First-principles data

At the HSE06 ΔSCF on r2SCAN geometries level, an O atom (neighbours Ga at 1.90 Å (which has 4 O), Zn at 1.95 Å (5 O), Zn at 1.96 Å (4 O); 2.51 Å from the defect) at interstitial H (charge -1; as H on metal; nearest metals Zn at 1.6 Å, Ga at 1.8 Å, Zn at 2.4 Å, Ga at 3.0 Å and Zn at 3.1 Å) in amorphous gallium-zinc oxide (1:1 Ga:Zn) (remark: not checked against measurements; a learned potential made the glass; usually not the lowest form at this charge; without the cell's charged background, about 0.2 eV higher per unit of positive charge) shows an oxygen 1s core-level binding energy minus its mean value in the film without defects of -0.76 eV. According to r2SCAN ΔSCF on r2SCAN+rVV10 geometries, an O atom (bonded to 2 H, and to Ti of the surface; donating 2 H bonds to O) of intact adsorbed H2O on bare anatase TiO2(101) (coverage 0.86 per nm²) (remark: not checked against measurements) has an O 1s binding energy shift relative to O bonded to 2 H in gas-phase H2O of -0.52 eV, an initial-state part of BE(O 1s) − BE(1s of O bonded to 2 H in H2O gas) of 1.79 eV and a final-state contribution to the O 1s core-level shift relative to O bonded to 2 H in gas-phase H2O of -2.31 eV. According to r2SCAN ΔSCF, an O atom (neighbours Ga at 1.84 Å (which has 4 O), Zn at 1.91 Å (4 O), Zn at 2.02 Å (4 O); 3.53 Å from the defect) at an O vacancy holding one H (charge -1; as H on metal; the missing O was bonded to 4 Zn; nearest metals Zn at 1.6 Å, Zn at 1.8 Å, Zn at 1.8 Å, Zn at 2.5 Å and Zn at 3.4 Å) in amorphous gallium-zinc oxide (1:5 Ga:Zn) (remark: not checked against measurements; a learned potential made the glass; metals trap two of the electrons, and in HSE06 such forms are almost never as stable as charge +1; without the cell's charged background, about 0.2 eV higher per unit of positive charge) has an oxygen 1s core-level binding energy minus its mean value in the film without defects of -0.57 eV. According to HSE06 ΔSCF, an O atom (bonded to 3 Al at 1.74 to 1.99 Å; 2.0 Å from the defect's centre; 4.1 Å into the amorphous Al2O3 from the interface) at an O vacancy (charge +2; 2.6 Å into the amorphous Al2O3 from the interface) in a stack of amorphous Al2O3 on β-Ga2O3(-201) (remark: atoms' shifts narrowly missed their lab check; one small model of the interface; the glass has partly ordered; includes a wider rearrangement of the stack; includes this model's interface dipole) has an EB shift of O 1s referenced to the mean line in β-Ga2O3 without the defect of 0.80 eV.